DFT results

Q: What does r²SCAN+rVV10 give for hexafluoroacetylacetone (enol) adsorbed on α-cristobalite SiO2(101) with 4.9 Si-CH3 per nm² (adsorbed without dissociation, 0.61/nm²) (remark: not checked against measurements)?
A: The adsorption energy (negative if bound) is -0.47 eV.